DFT results

crystal; space group; system; functional; density of states within about 0.4 eV of the Fermi level [states/eV per atom]
Hf2Ge; I4/mcm, No. 140; -; DFT (PBEsol); 0.458
AlGa3N3As; P3m1, No. 156; neutral Al-on-Ga antisite (Al_{Ga}) (site 1 of 6), 48-atom simulation cell; r2SCAN+D4; 0.085